Simulation summary

| Formula | Symmetry | Case | Functional | Remark | Result |
|---|---|---|---|---|---|
| FeNi6Zn | P4/mmm | neutral Ni vacancy (next to 4 Fe and 8 Ni), 32-atom cell | PBEsol | - | mean radial shift ⟨Δr⟩ of the defect's first neighbours (negative if inward) -0.034 Å; displacement d_max of the most displaced host atom 0.034 Å |
| (010)-oriented orthorhombic PbCd3Se2Te2 surface | Amm2 | thickness t = 15.1 Å | HSEsol | - | calculated energy gap 2.0 eV |
| (110)-oriented cubic RuPdAs surface | F-43m | thickness t = 8.1 Å | PET-MAD-S 1.6 (machine-learned potential) | - | surface energy γ 1.6 J/m2 |
| hexagonal WSe2 (tungsten diselenide) | P-6m2 | V_W[0] defect (site 3 of 3), 36-site supercell, μ_Se at the Se-rich limit | MACE-MPA-0 (machine-learned potential) | doubtful: it includes the strain energy of another functional's geometry | energy of formation 1.2 eV |
| orthorhombic SrLaAg10 | Pmmm | La_i[0] defect, pure-element reservoirs, 24-atom supercell | PBEsol | - | energy of formation 1.3 eV |
| KLiCu2Br4 | I222 | Mg substituting for Li, 1 in 4 | PBEsol+D3 | - | calculated maximum gap around the Fermi energy 1.444 eV; calculated highest occupied to lowest unoccupied eigenvalue gap 0.000 eV |
| orthorhombic CrSCl (chromium sulfide chloride) | Pmmn | sheet, 1L nanosheet | LDA+U | - | valence band maximum below the vacuum level 6.9 eV |
| rhombohedral Y4Pd2Ag | R-3m | In_Pd defect, 1 out of 8 | r2SCAN | - | substitution energy E_sub 0.5 eV |
| (001)-oriented orthorhombic NbAu2 surface | Cmcm | thickness t = 12.0 Å | rev-vdW-DF2 | - | calculated energy gap 0.0 eV |
| trigonal CuGa4 | P3_121 | - | LDA | doubtful: it includes the strain energy of another functional's geometry | ΔEf 0.0 eV/atom |
| monoclinic Zr6C3N2 | C2/m | V_C[0] defect (site 1 of 2), pure-element reservoirs, 33-atom supercell | OFR2 | doubtful: it includes the strain energy of another functional's geometry | energy of formation 2.9 eV |
| orthorhombic CsRbIrClBr5 | Imm2 | - | LDA | doubtful: the smearing may have much effect on the result | largest atomic spin magnetic moment 0.000 μ_B |